Calculations on anion-site As-doped (4.17%) layered hexagonal AlN, constrained flat (σ = 0, Al48N46As2 supercell) with DFT (PBEsol) (remark: not checked against measurements) yield a cell length a of 3.374 Å and a lattice parameter c of 4.128 Å.
Calculations on an oxygen vacancy in periclase (MgO) (μ_tot(q = +1) = 1 μB, μ_tot(q = 0) = 0 μB) with HISS (remark: such values missed their lab check) yield a spectral width of the emission at T = 0 K (e⁻ capture, initial q = +1) of 0.71 eV and a 0 K emission peak width (FWHM) for capture of a VBM hole by the 0 charge state of 0.72 eV.
Calculations on SiH3Cl adsorbed on Ru/Si-terminated CsCl-type RuSi(110) precovered with 6.2 CO per nm² (cell cross-section 0.97 nm^2) with rev-vdW-DF2 (remark: this method missed its lab check on clean surfaces; it may split as it lands) yield an E_ads (negative if bound) of -1.06 eV.
Calculations on the P21/c monoclinic phase of HfO2 with La dopants on 3.12% of cation sites and V co-dopants on 3.12% (0 GPa, Hf30LaVO64 quasirandom supercell, single configuration) with r2SCAN+rVV10 yield a mass density of 9.912 g/cc and an effective phonon frequency of the polar modes of 323 1/cm.
With PBEsol on r2SCAN geometries, we obtain for substitutional iridium on the titanium site in Ti5Si3 [P63/mcm, no. 193] (lowest-energy inequivalent site, rich limits bounded by the elemental phases or spontaneous vacancy formation, competing compounds not considered) (remark: not checked against measurements) an Ir impurity formation energy in the Ti-rich limit, referenced to bulk Ir of -0.02 eV and an Ir impurity formation energy in the Si-rich limit, referenced to bulk Ir of -1.36 eV.
Calculations on the reaction Si-O + H2S → Si-SH + H-O of one molecule with one Si-O bond in phosphosilicate glass (PSG) with P:Si = 1:8 (Si32P4O74 model) (site selected as typical, Si–O distance 1.62 Å, first shell of 4 O for the attacked Si and 2 Si for the leaving O, Si–O–Si = 141°) with r2SCAN+rVV10 (remark: the glass is a bond-switching model; other bonds change too) yield a ZPE(TS) − ZPE(free gas) − ZPE(empty glass) of 0.01 eV and a ZPVE contribution to the reaction energy ΔEr (w.r.t. the gas-phase reactant and guest-free glass) of 0.12 eV.
With hybrid DFT (HSE06), we obtain for a carbon–potassium defect pair (C_{O}–K_{i}) in alpha-quartz SiO2 (charge-state-specific ground-state geometry) (remark: not checked against measurements) a lowest eigenvalue of the elastic dipole tensor in charge state -1, with the Fermi level at the VBM (positive for lattice expansion) of 2.2 eV, a median eigenvalue of Pij for q = -1 and EF = Ev (positive = lattice expansion) of 4.2 eV and a P_max(q = -1, EF = E_VBM), largest eigenvalue of the elastic dipole tensor (positive = expansion) of 8.6 eV.
With DD-PBE0 on HSE06 geometries, we obtain for a nitrogen–lithium defect pair (N_{O}–Li_{i}) in B4 ZnO (charge +1, spin 1/2, about Cs symmetry, nucleus: N with 4 Zn at 1.96 to 2.18 Å, part of the defect and with the most spin) a ¹⁴N Fermi contact hyperfine constant of 21.0 MHz, a nitrogen-14 anisotropic hyperfine parameter (A∥ − a)/2 of 33.1 MHz, a ¹⁴N quadrupole coupling constant e²qQ/h of 5.70 MHz and a net spin within the atom's Voronoi cell of 0.728 electrons.
Calculations on an O atom (in C5HF6O2; bonded to C, and to Hf of the surface) of reacted hexafluoroacetylacetone (enol) (split into C5HF6O2 (on Hf) and H (on O)) on hydroxylated m-HfO2(-111) surface with terminal OH, bridging OH and H2O coverages of 2.3, 2.3 and 2.3 nm⁻² (coverage = 0.76/nm2) with PBEsol ΔSCF on r2SCAN+rVV10 geometries (remark: its lab check passed, but had no case like this; other products may be lower) yield a binding energy Eb of the oxygen 1s level with respect to the vacuum level of the surface without adsorbates (calibrated to one measured line) of 537.00 eV and an O 1s relative binding energy (substrate line set to zero) of 2.11 eV.
Calculations on an O atom (bonded to 1 In, 1 Ga and 1 Zn at 1.83 to 2.03 Å) in amorphous indium gallium zinc oxide with an atomic ratio of In:Ga:Zn = 3:2:1 (pristine structure from quench run 7) with LAK on r2SCAN geometries (remark: such values missed their lab check; a learned potential made the glass) yield a ¹⁷O quadrupole coupling constant (C_Q) of 4.98 MHz.
Calculations on a lone Sb adatom on stepped Rh(111) at the B step (triangular microfacet) with transition-state theory on RPBE with PBEsol's prefactor (remark: the same calculation in r2SCAN+rVV10 missed its lab check on barriers) yield a step-edge diffusion hop rate per path along the lower side of the step at 25 °C of 950 s⁻¹, a step-edge diffusion hop rate per path along the lower side of the step at 100 °C of 69000 s⁻¹, a step-edge diffusion hop rate per path along the lower side of the step at 250 °C of 9.1e+06 s⁻¹ and a step-edge diffusion hop rate per path along the lower side of the step at 400 °C of 1.4e+08 s⁻¹.
With G0W0@ωB97X-D3(BJ)//ωB97X-D3(BJ), we obtain for gaseous SiFCl (name: chlorofluorosilylene) (remark: not checked against measurements) an IE of occupied level 7, numbered from the top with degenerate levels merged of 25.6 eV and an IE of occupied level 8, numbered from the top with degenerate levels merged of 37.5 eV.